First-principles data

According to HSE06+BSE, aluminum orthophosphate (Cmcm, No. 63) has a binding energy of the lowest zero-momentum exciton of 0.802 eV, a first bright exciton energy EX of 6.619 eV and a n(589 nm) with excitonic effects of 1.695. In experiments on AlPO4 (berlinite, P3121), the refractive index is 1.524 (at 589 nm).
According to HSE06+BSE, Pb2CaB6O12 (R-3) (-2.25% biaxial strain in the (0001) plane, other dimensions held) has a binding energy of the lowest zero-momentum exciton of 0.807 eV and a n(589 nm) with excitonic effects of 2.006.
At the HSE06+BSE level, K3NaNb4O12 (Im-3m) shows a binding energy of the lowest zero-momentum exciton of 0.359 eV.
According to HSE06+BSE, AlAgMo2O8 (P-3m1) (on the lattice of ScAgMo2O8) has a binding energy of the lowest zero-momentum exciton of 2.061 eV, a first bright exciton energy EX of 3.519 eV and a n(589 nm) with excitonic effects of 1.964.
According to G0W0+BSE, CFN (Pmmn, No. 59) has a binding energy of the lowest zero-momentum exciton of 3.777 eV, a first bright exciton energy EX of 7.059 eV and a n(589 nm) with excitonic effects of 1.384.
According to G0W0+BSE, SiC2N4 (Pn-3m, No. 224) (biaxially strained by +3.6% in the (111) plane) has a binding energy of the lowest zero-momentum exciton of 1.999 eV.
At the HSE06+BSE level, RbAgSiCl6 (P312, No. 149) (P = 4 GPa) shows a binding energy of the lowest zero-momentum exciton of 1.202 eV, a R(589 nm) of 9.592 % and an index of refraction at 589 nm of 1.897.
At the HSE06+BSE level, CsScZnF6 (P312, No. 149) shows a binding energy of the lowest zero-momentum exciton of 2.550 eV, a first bright exciton energy EX of 5.372 eV and a n(589 nm) with excitonic effects of 1.528.
According to HSE06+BSE, C2H3P (Cmc2_1, No. 36) (P = 3 GPa) has a binding energy of the lowest zero-momentum exciton of 1.295 eV and a n(589 nm) with excitonic effects of 2.215.
According to G0W0+BSE, 2H-YCuO2 (+2.4% equibiaxial strain in (10-10), other strain components zero) has a binding energy of the lowest zero-momentum exciton of 1.071 eV and a n(589 nm) with excitonic effects of 2.198.
According to HSE06+BSE, C12H12S4 (C2/m, No. 12) (P = 4.5 GPa) has a binding energy of the lowest zero-momentum exciton of 1.558 eV.
According to G0W0+BSE, Sn2H2Cl4 (P2_1/c, No. 14) has a binding energy of the lowest zero-momentum exciton of 0.977 eV, a first bright exciton energy EX of 4.679 eV and a n(589 nm) with excitonic effects of 1.941.